Q: What does a fit to the RPA's screening (on r2SCAN's bands) give for Ag2MgSiS4 [I-42m]?
A: The inverse screening length μ is 1.26 Å⁻¹.

Q: What does r2SCAN give for Pm5Ag3 [I4/mcm]?
A: The density is 7.83 g/cm³, the decomposition energy (negative if stable) is 44 meV/atom and the density of states at the Fermi level is 0.95 per eV per atom.

Task: estimate the r2SCAN result for YO (yttrium(II) oxide) [R-3m].
Answer: shear modulus G 52 GPa and E 136 GPa

Task: estimate the r2SCAN result for AlGaP2 [P-4m2].
Answer: maximum directional lattice thermal conductivity at 300 K from the Boltzmann transport equation with r2SCAN 57.20 W m⁻¹ K⁻¹

Task: estimate the r2SCAN+rVV10 result for the (001) surface plane of ZnCu2GeTe2S2 [C2].
Answer: γ_surf 0.54 J m-2

Task: estimate the MPB, on r2SCAN+rVV10 with the gap of HSE06 result for In5CuTe8 [C2].
Answer: short-wavelength limit of anomalous group-velocity dispersion in a waveguide 1450 nm

Task: estimate the vdW-DF3-opt2 result for SnCu2 [P63/mmc].
Answer: density 8.53 g/cm³, decomposition energy (negative if stable) 182 meV/atom and density of states at the Fermi level 0.33 per eV per atom

Task: estimate the r2SCAN result for La9Co2Pb3 [P-3m1].
Answer: net magnetic moment μ 0.00 Bohr magnetons per atom